Computed values

Mg-Sc-Ag compound Mg₂ScAg₃ (space group P4/mmm, #123) / PBEsol / DOS near E_F (about ±0.4 eV): 0.515 states/eV per atom / frequency of the highest optical mode at Γ in the computed cell: 248.0 cm⁻¹
magnesium rhodium nitride MgRhN (space group P4₂/mmc, #131) / TPSS / DOS near E_F (about ±0.4 eV): 0.367 states/eV per atom
Pt-Ga compound Pt₅Ga (space group P2/m, #10) / optB86b-vdW / DOS near E_F (about ±0.4 eV): 0.814 states/eV per atom
ordered Hf₀.₂₅Zr₀.₇₅B (space group Cm, #8) / optB86b-vdW / DOS near E_F (about ±0.4 eV): 0.633 states/eV per atom
lanthanum cobalt oxide LaCoO₃ (space group R3̄c, #167) / PBEsol / DOS near E_F (about ±0.4 eV): 0.685 states/eV per atom / frequency of the highest optical mode at Γ in the computed cell: 625.7 cm⁻¹
tungsten indium gallium oxide W₂InGaO₈ (space group Imm2, #44) / WC / DOS near E_F (about ±0.4 eV): 0.446 states/eV per atom
Rh-Co compound Rh₅Co (space group P4/mmm, #123), under 3 GPa / r2SCAN (remark: doubtful) / DOS near E_F (about ±0.4 eV): 1.239 states/eV per atom / frequency of the highest optical mode at Γ in the computed cell: 249.3 cm⁻¹
AsIr₄Sb₃Te₄ (space group Cm, #8) / PBEsol / DOS near E_F (about ±0.4 eV): 0.090 states/eV per atom / Voigt–Reuss–Hill shear modulus: 73.47 GPa / VRH-averaged elastic modulus E: 186.4 GPa / frequency of the highest optical mode at Γ in the computed cell: 238.9 cm⁻¹ / mixing enthalpy with respect to Pmn21 IrAsTe and Pmn21 IrSbTe: 14.36 meV per atom / Poisson's ratio from the Hill-averaged bulk and shear moduli: 0.268
Zr-Sc-Al compound Zr₂ScAl₉ (space group P3̄m1, #164) / PBEsol / DOS near E_F (about ±0.4 eV): 0.369 states/eV per atom / Voigt–Reuss–Hill shear modulus: 68.80 GPa / VRH-averaged elastic modulus E: 168.9 GPa / frequency of the highest optical mode at Γ in the computed cell: 333.9 cm⁻¹ / mixing enthalpy with respect to Pm3̄m ScAl₃ and Pm3̄m ZrAl₃: -0.729 meV per atom / Poisson's ratio from the Hill-averaged bulk and shear moduli: 0.228
tantalum vanadium iridium oxide TaVIr₂O₈ (space group Immm, #71), +1% biaxial strain in (001), no Poisson relaxation / r2SCAN+rVV10 / DOS near E_F (about ±0.4 eV): 0.310 states/eV per atom / spin polarization near E_F: 29.94 % / maximum atom-resolved spin moment: 1.129 μ_B
chromium molybdenum silicide Cr₂MoSi (space group Ama2, #40) / LDA / DOS near E_F (about ±0.4 eV): 0.647 states/eV per atom / mixing enthalpy with respect to Pm3̄n Mo₃Si and Pm3̄n Cr₃Si: 59.64 meV per atom
tantalum zirconium vanadium nitride Ta₄ZrVN₆ (space group P6̄, #174) / LDA / DOS near E_F (about ±0.4 eV): 0.164 states/eV per atom
silver antimonide Ag₃Sb (space group Pmmn, #59) / HSE06 / DOS near E_F (about ±0.4 eV): 0.163 states/eV per atom
Ir-Mg-In compound Ir₄Mg₃In₅ (space group P4̄3m, #215) / HISS / DOS near E_F (about ±0.4 eV): 0.328 states/eV per atom
La3Sn (space group Pm-3m) / HSE06 / DOS near E_F (about ±0.4 eV): 0.946 states/eV per atom
Ta3Sn2PbSe6 (space group P-62m) / PBEsol / DOS near E_F (about ±0.4 eV): 0.413 states/eV per atom / frequency of the highest optical mode at Γ in the computed cell: 280.4 cm⁻¹ / mixing enthalpy with respect to P6̄m2 TaSnSe₂ and P6̄m2 TaPbSe₂: 2.134 meV per atom
zirconium tin telluride ZrSn₃Te₈ (space group P2/m, #10) / rVV10 / DOS near E_F (about ±0.4 eV): 0.735 states/eV per atom / Voigt–Reuss–Hill shear modulus: 8.05 GPa / VRH-averaged elastic modulus E: 22.30 GPa / frequency of the highest optical mode at Γ in the computed cell: 172.1 cm⁻¹ / Poisson's ratio from the Hill-averaged bulk and shear moduli: 0.385
AuGe₄Ni₄PdRh₂ (space group I4mm, #107), (001)-plane biaxial strain: +0.8% / r2SCAN+SOC / DOS near E_F (about ±0.4 eV): 0.317 states/eV per atom / E_strained − E_unstrained: 1.357 meV per atom / average in-plane stress (tensile positive): 1.987 GPa
CrNiSe2 (space group P-31m), on the lattice of TiCrSe2 / PBEsol / DOS near E_F (about ±0.4 eV): 0.669 states/eV per atom / spin polarization near E_F: 20.92 % / maximum atom-resolved spin moment: 3.207 μ_B
Au₂PSbSr₂ (space group Amm2, #38) / MS-B86bl / DOS near E_F (about ±0.4 eV): 0.217 states/eV per atom
platinum germanide Pt₄Ge (space group Cmmm, #65) / HSE06 / DOS near E_F (about ±0.4 eV): 0.406 states/eV per atom
Mo3WN4 (space group P-6m2) / HSE06 / DOS near E_F (about ±0.4 eV): 0.391 states/eV per atom
Ga₄GeNi₄Si (space group C2/m, #12) / r2SCAN / DOS near E_F (about ±0.4 eV): 0.276 states/eV per atom / frequency of the highest optical mode at Γ in the computed cell: 360.5 cm⁻¹ / mixing enthalpy with respect to P3̄m1 Ni₂Ga₂Ge and P3̄m1 Ni₂Ga₂Si: 0.980 meV per atom
CrCu3 (space group Pm-3m) / WC / DOS near E_F (about ±0.4 eV): 0.494 states/eV per atom / maximum atom-resolved spin moment: 3.203 μ_B